Computed values

Formula & Symmetry & Case & Method & Remark & Result \\
\hline
Ru3Co & Imm2 & (100) surface, 4.0 Å film & PBE & - & net magnetic moment μ 0.46 μ_B/atom \\
Ga₂BiSe₄ & P4/nnc & Al incorporated on the Ga sublattice (Al(Ga)) (site 1 of 2), 1 of 8 replaced & HSE06@PBE & - & theoretical maximum bandgap in the neighbourhood of the Fermi energy 2.725 eV; theoretical E_gap (HOMO-LUMO) 2.725 eV \\
niobium diarsenide (NbAs₂) & C2/m & (1 0 0) slab, 4.1 Å thin film & PBEsol & - & workfunction 5.07 eV \\
AlCo & P4/mmm & - & r²SCAN & - & V/N 11.2 Å^3/atom \\
LuScGe₂O₇ & C2 & - & PBE & - & V/N 13.2 Å^3/atom \\
NbWCSi & Pmm2 & As substituting for Si, 1 in 8 & PBEsol & - & substitution energy E_sub 0.08 eV \\
TaNbO₅ & Pmn2₁ & - & RPBE & - & heat of formation -2.73 eV/atom \\
MgNSe₃ & - & neutral vacancy on the Mg sublattice (V(Mg)) in a sheet, supercell of 30 atoms & PBEsol & doubtful & workfunction 5.25 eV \\
CuPt & P4/mmm & (110) surface, 9.8 Å film & PBEsol & - & theoretical band gap 0.00 eV \\
BaFe2Al9 & P6/mmm & neutral Fe vacancy, 24-atom cell & PBEsol & - & average outward relaxation of the first-neighbor shell around the defect 0.004 Å; maximum host-atom displacement Δr_max 0.095 Å \\
TlGaTeS & R3m & 2D sheet, 4-layer & PBEsol+D3(BJ)-ATM & - & energy of cleavage 0.50 J m⁻² \\
ScInGaAlO₆ & R3 & - & PBE & - & E_mix (ref. In₂GaAlO₆ and Sc₂GaAlO₆, both R3) 1.875 meV per atom \\